Calculated properties

DFT-r2SCAN predicts that a neutral O vacancy (next to 4 Zn) in CdZn3SnO6 (R3m) (33-atom cell) has an average outward displacement of the defect's nearest neighbors of 0.388 Å and a greatest distance moved by any host atom of 0.882 Å.
DFT-r2SCAN gives the neutral V_C defect (next to 4 Si) in triclinic Sn3Si5C2Ge6 (P1, no. 1) (32-atom supercell) an average outward displacement of the defect's nearest neighbors of -0.179 Å and a greatest distance moved by any host atom of 1.229 Å.
DFT-r2SCAN predicts that a neutral Ge-on-Ga antisite (4-fold site) in Sr2Zn4Ga3Ge (C222) (30-atom cell) has an average outward displacement of the defect's nearest neighbors of 0.000 Å and a greatest distance moved by any host atom of 0.076 Å.
DFT-r2SCAN predicts that the neutral V_O defect (next to 2 Ti) in orthorhombic SnTi2Ba3O9 (Cmm2, no. 35) (30-atom supercell) has an average outward displacement of the defect's nearest neighbors of 0.155 Å and a greatest distance moved by any host atom of 0.175 Å.
DFT-r2SCAN gives a neutral Zr-on-Pt antisite in Zr3Ti2Pt3 (P63/mcm) (32-atom cell) an average outward displacement of the defect's nearest neighbors of 0.053 Å and a greatest distance moved by any host atom of 0.120 Å.
DFT-r2SCAN predicts that a neutral Mo vacancy (8-fold site) in Ta2WMo2 (Fmm2) (35-atom cell) has an average outward displacement of the defect's nearest neighbors of -0.048 Å and a greatest distance moved by any host atom of 0.076 Å.
DFT-r2SCAN gives a neutral In-on-Ag antisite in Zr5AgIn3 (P63/mcm) (36-atom cell) an average outward displacement of the defect's nearest neighbors of 0.015 Å and a greatest distance moved by any host atom of 0.094 Å.
DFT-r2SCAN predicts that the neutral V_Rb defect in rhombohedral CuK4RbSb2 (R-3m, no. 166) (32-atom supercell) has an average outward displacement of the defect's nearest neighbors of -0.097 Å and a greatest distance moved by any host atom of 0.244 Å.
DFT-r2SCAN predicts that a neutral Sc vacancy (12-fold site) in Y2Sc2O (P4/mmm) (30-atom cell) has an average outward displacement of the defect's nearest neighbors of -0.008 Å and a greatest distance moved by any host atom of 0.046 Å.
DFT-r2SCAN predicts that the neutral V_Ta defect (next to 1 Ta and 7 W) in orthorhombic W13Ta3 (Amm2, no. 38) (32-atom supercell) has an average outward displacement of the defect's nearest neighbors of -0.046 Å and a greatest distance moved by any host atom of 0.100 Å.
DFT-r2SCAN gives a neutral Rb vacancy (site 3 of 3) in Rb3KCu2P2 (Pm) (32-atom cell) an average outward displacement of the defect's nearest neighbors of -0.082 Å and a greatest distance moved by any host atom of 0.738 Å.
DFT-r2SCAN gives the neutral V_Ni defect (12-fold site) in orthorhombic Ni2TiHfSi2 (Pmn21, no. 31) (24-atom supercell) an average outward displacement of the defect's nearest neighbors of -0.013 Å and a greatest distance moved by any host atom of 0.107 Å.
DFT-r2SCAN gives the neutral Ir_Ca defect in tetragonal Ir4CaSi2 (P42/mnm, no. 136) (28-atom supercell) an average outward displacement of the defect's nearest neighbors of -0.033 Å and a greatest distance moved by any host atom of 0.292 Å.
DFT-r2SCAN gives the neutral Sn_Ga defect (next to 2 Ga and 1 Sn) in orthorhombic SnGa3Ba2 (Pmm2, no. 25) (24-atom supercell) an average outward displacement of the defect's nearest neighbors of 0.154 Å and a greatest distance moved by any host atom of 0.158 Å.
DFT-r2SCAN gives the neutral V_C defect (next to 3 Ta and 3 Ti) in triclinic Ti2WTa3C6 (P-1, no. 2) (24-atom supercell) an average outward displacement of the defect's nearest neighbors of 0.065 Å and a greatest distance moved by any host atom of 0.095 Å.
DFT-r2SCAN predicts that the neutral V_Au defect in tetragonal AlAu2Mn (P4/mmm, no. 123) (32-atom supercell) (remark: not the ground state) has an average outward displacement of the defect's nearest neighbors of -0.056 Å and a greatest distance moved by any host atom of 0.149 Å.